DFT results

- Cu (copper) (#225), Ti-H pair (Ti on Cu's site and interstitial H), 108-site supercell, pair separation 4.05 Å, 1 common host neighbor, H coordinated by 6 Cu: DFT-r2SCAN (remark: not checked against measurements) binding energy (positive for attraction) 0.028 eV
- one Ni atom on free-standing pristine monolayer GaS: rev-vdW-DF2 on r²SCAN+rVV10 geometries (remark: the same calculation in r2SCAN+rVV10 missed its lab check) E_ads at the most favorable site, referenced to the isolated atom, positive for binding 3.92 eV, transition-state energy for penetration relative to the free atom -2.32 eV
- Zr adatom on porous free-standing graphene lacking one six-atom ring, with 6 in-plane O atoms taking the place of the rim atoms: rev-vdW-DF2 on r²SCAN+rVV10 geometries (remark: the same calculation in r2SCAN+rVV10 missed its lab check; a lower state that displaces an atom of the sheet isn't counted) E_ads at the most favorable site, referenced to the isolated atom, positive for binding 5.38 eV, relative energy of the deepest site (zero: adatom on pristine sheet) -3.23 eV
- one Re atom on freestanding single-layer h-BN with an isolated N monovacancy: RPBE on r²SCAN+rVV10 geometries (remark: the same calculation in r2SCAN+rVV10 missed its lab check; a second code binds it more weakly) E_ads at the most favorable site, referenced to the isolated atom, positive for binding 4.75 eV, transition-state energy for penetration relative to the free atom -0.96 eV
- one Au adatom on freestanding perfect 1H-MoS₂ monolayer with the in-plane lattice expanded by 2% biaxially: r²SCAN+rVV10 (remark: this method missed its lab check) E_ads at the most favorable site, referenced to the isolated atom, positive for binding 1.05 eV, transition-state energy for penetration relative to the free atom 3.46 eV, formation energy at the most stable site, referenced to bulk Au 2.76 eV, energy of the penetration transition state referenced to bulk Au 7.27 eV
- single Zn atom on suspended graphene with a hexavacancy (one C6 ring missing) whose 6 rim atoms are each saturated with one H: RPBE on r²SCAN+rVV10 geometries (remark: the same calculation in r2SCAN+rVV10 missed its lab check) E_ads at the most favorable site, referenced to the isolated atom, positive for binding -0.11 eV, transition-state energy for penetration relative to the free atom 2.21 eV, relative energy of the deepest site (zero: adatom on pristine sheet) 0.01 eV, energy of the penetration transition state referenced to the adatom on the pristine sheet 2.11 eV
- one Ag atom on free-standing graphene with a divacancy whose 4 rim atoms each carry one H: RPBE on r²SCAN+rVV10 geometries (remark: the same calculation in r2SCAN+rVV10 missed its lab check) E_ads at the most favorable site, referenced to the isolated atom, positive for binding -0.06 eV, transition-state energy for penetration relative to the free atom 2.73 eV, relative energy of the deepest site (zero: adatom on pristine sheet) -0.18 eV, energy of the penetration transition state referenced to the adatom on the pristine sheet 2.49 eV
- one Mo atom on free-standing monolayer 1T-TiS2 with two S vacancies, one in each face and as close as they can be: HSE06+rVV10 on r²SCAN+rVV10 geometries (remark: the same calculation in r2SCAN+rVV10 missed its lab check; the empty opening is metastable; a lower state that displaces an atom of the sheet isn't counted) E_ads at the most favorable site, referenced to the isolated atom, positive for binding 3.86 eV, relative energy of the deepest site (zero: adatom on pristine sheet) 0.01 eV
- Al (Fm-3m), H-O pair (interstitial H and interstitial O), 108-site supercell, 3.43 Å apart, sharing no host neighbours, H beside 4 Al, O beside 4 Al: DFT-r2SCAN (remark: not checked against measurements) binding energy (positive for attraction) 0.027 eV
- lone W atom on a free-standing graphene membrane with a divacancy, 4 of its perimeter carbon atoms being replaced by O: HSE06+rVV10 on r²SCAN+rVV10 geometries (remark: the same calculation in r2SCAN+rVV10 missed its lab check; a lower state that displaces an atom of the sheet isn't counted) E_ads at the most favorable site, referenced to the isolated atom, positive for binding 3.45 eV, relative energy of the deepest site (zero: adatom on pristine sheet) -2.90 eV
- Ag single atom + V_S(top) in free-standing 1T-ZrS₂ monolayer: rev-vdW-DF2 on r²SCAN+rVV10 geometries (remark: the same calculation in r2SCAN+rVV10 missed its lab check) E_ads at the most favorable site, referenced to the isolated atom, positive for binding 2.60 eV, transition-state energy for penetration relative to the free atom 0.15 eV, relative energy of the deepest site (zero: adatom on pristine sheet) -1.11 eV, energy of the penetration transition state referenced to the adatom on the pristine sheet 1.64 eV
- one indium atom on free-standing monolayer 1H-WSe₂ with a vacancy of one tungsten and three of its selenium neighbours (cut from the upper face): r²SCAN+rVV10 (remark: this method missed its lab check) E_ads at the most favorable site, referenced to the isolated atom, positive for binding 2.64 eV, transition-state energy for penetration relative to the free atom -2.07 eV, formation energy at the most stable site, referenced to bulk In 0.01 eV, energy of the penetration transition state referenced to bulk In 0.57 eV, relative energy of the deepest site (zero: adatom on pristine sheet) -1.81 eV, energy of the penetration transition state referenced to the adatom on the pristine sheet -1.25 eV
- one iridium atom on an unsupported 1H-WS₂ monolayer with a pair of sulfur vacancies stacked directly above one another in the two faces: r²SCAN+rVV10 (remark: this method missed its lab check) E_ads at the most favorable site, referenced to the isolated atom, positive for binding 5.29 eV, transition-state energy for penetration relative to the free atom -3.05 eV, formation energy at the most stable site, referenced to bulk Ir 2.29 eV, energy of the penetration transition state referenced to bulk Ir 4.53 eV, relative energy of the deepest site (zero: adatom on pristine sheet) -2.49 eV, energy of the penetration transition state referenced to the adatom on the pristine sheet -0.25 eV
- one Au atom on free-standing monolayer GaSe with one Se vacancy in the upper face: rev-vdW-DF2 on r²SCAN+rVV10 geometries (remark: the same calculation in r2SCAN+rVV10 missed its lab check) E_ads at the most favorable site, referenced to the isolated atom, positive for binding 3.08 eV, relative energy of the deepest site (zero: adatom on pristine sheet) -2.20 eV
- V (single atom) / free-standing pristine 1L 1T-TiS₂: RPBE on r²SCAN+rVV10 geometries (remark: the same calculation in r2SCAN+rVV10 missed its lab check) E_ads at the most favorable site, referenced to the isolated atom, positive for binding 4.42 eV, transition-state energy for penetration relative to the free atom -2.90 eV
- Ta (tantalum metal) (#229), H-N pair (interstitial H and interstitial N), supercell of 108 sites, pair distance 4.08 Å, 1 shared host neighbour, H with 4 and N with 6 neighbouring Ta: PBEsol on rescaled r²SCAN geometries (remark: not checked against measurements) binding energy (positive for attraction) 0.064 eV
- one nickel atom on an unsupported 1H-MoTe₂ monolayer with a pair of tellurium vacancies stacked directly above one another in the two faces: r²SCAN+rVV10 (remark: this method missed its lab check) E_ads at the most favorable site, referenced to the isolated atom, positive for binding 3.82 eV, transition-state energy for penetration relative to the free atom -3.21 eV, formation energy at the most stable site, referenced to bulk Ni 1.02 eV, energy of the penetration transition state referenced to bulk Ni 1.64 eV
- isolated Pt atom on suspended defect-free single-layer h-BN, strained 4% biaxially in tension: r²SCAN+rVV10 (remark: this method missed its lab check) E_ads at the most favorable site, referenced to the isolated atom, positive for binding 2.01 eV, transition-state energy for penetration relative to the free atom 2.72 eV, formation energy at the most stable site, referenced to bulk Pt 4.10 eV, energy of the penetration transition state referenced to bulk Pt 8.83 eV
- one Pt atom on free-standing monolayer graphene with a single C vacancy at 4% biaxial stretching: HSE06+rVV10 on r²SCAN+rVV10 geometries (remark: the same calculation in r2SCAN+rVV10 missed its lab check) E_ads at the most favorable site, referenced to the isolated atom, positive for binding 8.37 eV, transition-state energy for penetration relative to the free atom -6.83 eV, relative energy of the deepest site (zero: adatom on pristine sheet) -6.44 eV, energy of the penetration transition state referenced to the adatom on the pristine sheet -4.90 eV
- one Sb atom on free-standing monolayer 1H-WSe2 with O in place of one Se of the upper face: RPBE on r²SCAN+rVV10 geometries (remark: the same calculation in r2SCAN+rVV10 missed its lab check) E_ads at the most favorable site, referenced to the isolated atom, positive for binding -0.12 eV, transition-state energy for penetration relative to the free atom 5.62 eV, relative energy of the deepest site (zero: adatom on pristine sheet) 0.04 eV, energy of the penetration transition state referenced to the adatom on the pristine sheet 5.54 eV
- one Al adatom on freestanding perfect 1H-MoS₂ monolayer with the in-plane lattice expanded by 4% biaxially: RPBE on r²SCAN+rVV10 geometries (remark: the same calculation in r2SCAN+rVV10 missed its lab check) E_ads at the most favorable site, referenced to the isolated atom, positive for binding 1.58 eV, transition-state energy for penetration relative to the free atom 0.79 eV
- one Au atom on suspended single-layer 1T-HfSe₂ with a closest-spaced pair of V_Se, one per face: r²SCAN+rVV10 (remark: this method missed its lab check; the empty opening is metastable) E_ads at the most favorable site, referenced to the isolated atom, positive for binding 4.82 eV, transition-state energy for penetration relative to the free atom -3.94 eV, formation energy at the most stable site, referenced to bulk Au -1.00 eV, energy of the penetration transition state referenced to bulk Au -0.13 eV, relative energy of the deepest site (zero: adatom on pristine sheet) -3.38 eV, energy of the penetration transition state referenced to the adatom on the pristine sheet -2.51 eV
- one hafnium atom on free-standing monolayer 1H-WS₂ with one tungsten vacancy: RPBE on r²SCAN+rVV10 geometries (remark: the same calculation in r2SCAN+rVV10 missed its lab check) E_ads at the most favorable site, referenced to the isolated atom, positive for binding 12.39 eV, relative energy of the deepest site (zero: adatom on pristine sheet) -11.05 eV
- one Ir atom on free-standing single-layer 1H-MoS₂ with 2 S vacancies at nearest separation across the two faces, at +2% (tensile) biaxial strain: RPBE on r²SCAN+rVV10 geometries (remark: the same calculation in r2SCAN+rVV10 missed its lab check) E_ads at the most favorable site, referenced to the isolated atom, positive for binding 4.75 eV, transition-state energy for penetration relative to the free atom -3.70 eV, relative energy of the deepest site (zero: adatom on pristine sheet) -2.19 eV, energy of the penetration transition state referenced to the adatom on the pristine sheet -1.14 eV